We ran optB88-vdW//rev-vdW-DF2 on the reaction MoCp2* + O* → Mo(Cp)* + cyclo[CH(O)CHCHCHCH]* on Mo(110) (remark: the same calculation in rev-vdW-DF2 missed its lab check; only an estimate, as no saddle converged) and found that its activation energy relative to the separately adsorbed reactants is 1.99 eV. When the surface reaction NbBr₅(ads) + SiI₃(ads) → NbBr₄(ads) + SiBrI₃(ads) on Si-terminated NbSi₂(10-12) is calculated with r²SCAN+rVV10//rev-vdW-DF2 (remark: the same calculation in rev-vdW-DF2 missed its lab check; further bonds break past the saddle), the activation energy relative to the separately adsorbed reactants is 1.07 eV.